Computed values

Q: What does r²SCAN give for wurtzite-stannite Cu2CdSiS4 (uniaxial strain ∥ [010]: +1.5%, transverse dimensions constant)?
A: The min. optical phonon freq. at Γ (imag. as negative) is 52.78 1/cm, the average ε∞ is 6.706 and the directionally averaged long-wavelength refractive index is 2.590.